Simulation summary

At the LDA level, 1T'-tantalum ditelluride (C2/m) (remark: doubtful: it includes the strain energy of another functional's geometry) shows a formation energy per atom of -0.35 eV atom⁻¹.

At the LDA level, H4PF (P63mc) (remark: doubtful) shows a harmonic average of the effective mass of holes over crystal directions of 6.022 mₑ.